Calculated properties

Ti3SnO8 (P2) by HSE06 → calculated band gap 4.04 eV
In2Al2SbAs3 (C2) by HSE06 → calculated band gap 1.27 eV
coesite (silica) (No. 15) by an optimally tuned hybrid → calculated band gap 10.01 eV [experiment: SiO2 (phase not stated): band gap = 9.0 eV (300 K)]
Bi₂CaSe₄ (No. 166) by HSE06 → calculated band gap 1.31 eV
Sr5GdCuMg5O12 (P21/m) by HSE06 → calculated band gap 3.00 eV
ScKS₂ (No. 166) by HSE06 → calculated band gap 2.82 eV
Ni3OsAs4Se4 (P1) by OFR2 → calculated band gap 0.00 eV
In₂Hf₅B₈ (No. 12) by r2SCAN → calculated band gap 0.00 eV